DFT results

Q: What does r2SCAN meta-GGA give for Ba2Na2O2S4U [P-1] (+3.6% [001] uniaxial strain, lateral dimensions fixed)?
A: The computed band-gap energy is 1.40 eV.

Task: estimate the HSE06 hybrid DFT result for HfPtSi [P-62m] (in the unit cell of TiPtSi).
Answer: computed band-gap energy 0.00 eV

Task: estimate the r²SCAN0 result for CdCl6CsLa [P312].
Answer: computed band-gap energy 6.65 eV

Q: What does r2SCAN meta-GGA give for Y6PbGe3Si4 [P1] (-4.5% biaxial strain in the (001) plane, other dimensions held)?
A: The computed band-gap energy is 0.00 eV.

Task: estimate the WC result for Cu2Se [Cmcm].
Answer: computed band-gap energy 0.00 eV
In the lab, Cu2Se (phase not stated) shows a band gap of 1.4 eV.

Q: What does HSE06 hybrid DFT give for F4La2SrTe2 [I4/mmm] (+1% [001] uniaxial strain)?
A: The computed band-gap energy is 1.37 eV.

Task: estimate the HSE06 hybrid DFT result for CuGaSe4Sn [Imma] (in the unit cell of CuAlSnSe4).
Answer: computed band-gap energy 0.74 eV
In experiments on unstrained CuGaSe4Sn (tetragonal), the band gap is 1.42 eV.

Task: estimate the DD-r²SCANH result for Bi2O6Te [Cmce] (+2% [010] uniaxial strain).
Answer: computed band-gap energy 3.23 eV